Calculated properties

At the r²SCAN+rVV10 level, CsBi2Cl8 [Cmmm] shows a density of states at the Fermi energy including spin-orbit interaction of 0.04 per eV per atom. According to DFT (r2SCAN), TaPd8Zn2 [C2/m] has a density of states at the Fermi energy including spin-orbit interaction of 0.54 per eV per atom. According to DFT (r2SCAN), TiAu3Al2 [P63/mmc] has a density of states at the Fermi energy including spin-orbit interaction of 0.48 per eV per atom. According to DFT (r2SCAN), WFe4Zn [F-43m] has a density of states at the Fermi energy including spin-orbit interaction of 0.57 per eV per atom and a binding energy per atom relative to free atoms (SOC included) of 4.39 eV per atom. At the r²SCAN+rVV10 level, La5Sn2Bi2 [Cmce] shows a density of states at the Fermi energy including spin-orbit interaction of 0.66 per eV per atom. According to DFT (r2SCAN), Cr2Pd5Pt5 [C2/m] has a density of states at the Fermi energy including spin-orbit interaction of 1.22 per eV per atom. According to DFT (r2SCAN), Sc2Hf5Zr4 [C2/m] has a density of states at the Fermi energy including spin-orbit interaction of 1.46 per eV per atom and a binding energy per atom relative to free atoms (SOC included) of 5.42 eV per atom. At the r²SCAN+rVV10 level, K3SnAs3 [Cm] shows a density of states at the Fermi energy including spin-orbit interaction of 0.12 per eV per atom. According to DFT (r2SCAN), Nb4W2Mo3 [P-3m1] has a density of states at the Fermi energy including spin-orbit interaction of 0.51 per eV per atom. At the DFT (r2SCAN) level, ZrTi2Au [P42/mmc] shows a density of states at the Fermi energy including spin-orbit interaction of 0.84 per eV per atom. At the DFT (r2SCAN) level, LaRuSn [C2/m] shows a density of states at the Fermi energy including spin-orbit interaction of 0.39 per eV per atom. According to DFT (r2SCAN), La2Ir3PdGa4 [P-4m2] has a density of states at the Fermi energy including spin-orbit interaction of 0.58 per eV per atom.